rev-vdW-DF2 predicts that the reaction SiH2I* → SiHI* + H* on Mo/Si-terminated tetragonal MoSi2(110) has a TS Si···H distance (bond cleavage) of 2.36 Å, a magnitude of the TS imaginary frequency with the slab atoms held fixed of 69 1/cm, a net QTAIM charge on the adsorbate in the transition state of -0.47 e and a ZPVE correction to the forward barrier height of -0.08 eV.